Computed values

formula & system & method & remark & highest harmonic wavenumber of H [cm-1] & Bader charge of H [e] \\
\hline
an O vacancy holding one H in amorphous InGaZnO4 of low density (4.75 g/cm³) & charge +1, with H bonded to Ga at 1.67 Å, In at 1.99 Å, and 2.66 Å from the nearest O & r²SCAN & a learned potential made the glass; this method's wavenumbers just missed their lab check & 1587 & -0.48 \\